Simulation summary

* added oxygen atom in amorphous Ru80P20, cell-averaged, highest barrier point of the easiest cell-spanning diffusion path: DFT (r2SCAN) (remark: a learned potential made the glass) distance from O to the nearest host atom 1.97 Å, coordination number of O 4.7